* (100) alpha-cristobalite germanium oxide surface, t_film = 12.5 Å: HSE06 calculated lowest direct bandgap 5.105 eV [expt.: bulk GeO2 (rutile, P42/mnm): optical gap = 5.35 eV (direct-allowed transition)]
* (010) Ga2Al3AsSb4 surface (space group No. 8), t_film = 8.6 Å: sX-LDA calculated lowest direct bandgap 1.171 eV
* scandium sesquisulfide (space group No. 70): HSEsol calculated lowest direct bandgap 1.955 eV [expt.: band gap = 2.8 eV]
* GaAl3P3As, (11-20) slab, thickness ≈ 10 Å, indices referred to the ordered cell, Sb substituted for the outermost As: HISS+SOC calculated lowest direct bandgap 2.564 eV
* Au4Si, (110) slab, thickness ≈ 8 Å, Cu substituted for the outermost Au: HSE06 calculated lowest direct bandgap 0.531 eV
* (001) lutetium orthovanadate surface (space group No. 13), t_film = 5.1 Å: HSE06 calculated lowest direct bandgap 4.589 eV [expt.: bulk LuVO4 (I41/amd): band gap = 3.8 eV (single crystal)]
* WMoS2Te2 (space group No. 10), two-dimensional structure, 1L: HSE06+D3 calculated lowest direct bandgap 2.014 eV
* (100) ordered FrBr0.8I0.2 surface (space group No. 71), t_film = 10.5 Å: r2SCAN+D3(BJ) calculated lowest direct bandgap 3.848 eV